1. B1 PbTe, (210) face, terminated by half a plane of PbTe over PbTe, from the bulk band edges: HSE06 conduction band minimum below the vacuum level 3.71 eV; vs experiment: PbTe (Fm-3m): electron affinity = 4.6 eV
2. β-Sr2CrO4 (Pna21), (100) surface, ending in O (out of SrO) over Sr, SrO2, Cr, O, O, Cr, SrO2, O, Sr, SrO, SrO, O, Cr, O, O and CrO, from the bulk band edges: r2SCAN+U conduction band minimum below the vacuum level 1.03 eV
3. monoclinic CsSbO2 (C2/c), (110) face, terminated by Cs over O, from the bulk band edges: HSE06 conduction band minimum below the vacuum level 0.22 eV
4. monoclinic SrBi2O4 (C2/m), (100) face, terminated by Bi over 2 O, from the bulk band edges: HSE06 conduction band minimum below the vacuum level 1.49 eV
5. monoclinic CuMg5O6 (C2/m), (10-1) face, terminated by O over CuMg5O4, from the bulk band edges: r2SCAN conduction band minimum below the vacuum level 3.39 eV
6. hexagonal K3Ta3O6(BO3)2 (P-62m), (10-10) face, terminated by half a plane of O over K, from the bulk band edges: HSE06 conduction band minimum below the vacuum level 3.81 eV
7. LaCuMgS3 (P21/m), (001) surface, ending in S over MgS, from the bulk band edges: HSE06 conduction band minimum below the vacuum level 3.90 eV
8. monoclinic W(PO4)F (C2/c), (11-1) face, terminated by O over P, from the bulk band edges: HSE06 conduction band minimum below the vacuum level 7.14 eV